Calculated properties

| compound | space group | system | theory | remark | result |
|---|---|---|---|---|---|
| VSe2 | R3m | sheet, 3 layers | r2SCAN+D3(BJ) | - | net magnetization 0.33 μB/atom |
| ScNbPd14 | P4/mmm | - | r2SCAN | - | lattice constant a 5.577 Å; unit cell dimension c 7.828 Å |
| Li4SrAs2 | R-3m, rhombohedral | - | PBEsol | - | enthalpy of formation -0.87 eV/atom |
| NbFe2Pd | P4/mmm, tetragonal | neutral Fe on the Nb site, vs. pure elements, 32 atoms/cell | r2SCAN | - | E_form 0.08 eV |
| HfRuGe | Cc, monoclinic | Sn dopant on a Ge site (next to 3 Hf and 6 Ru), 1-in-12 replacement | PBEsol | - | substitution energy E_sub 1.16 eV |
| Ba3Sc2Bi4 | C2/m, monoclinic | - | PET-OMat-S (machine-learned potential) | without LO-TO splitting | highest phonon wavenumber at q = 0 (without LO–TO splitting) 228 cm-1 |
| Ba2AuO2Br | R-3m | Te substituting for Br, 1 in 4 | PBEsol | - | net spin magnetisation per cell 1 Bohr magnetons; largest local magnetic moment (spin contribution) 0.300 Bohr magnetons |
| Hf2GaN(11-20) slab | R-3m, rhombohedral | thickness t = 7.9 Å | PBEsol | - | vacuum work function 3.54 eV |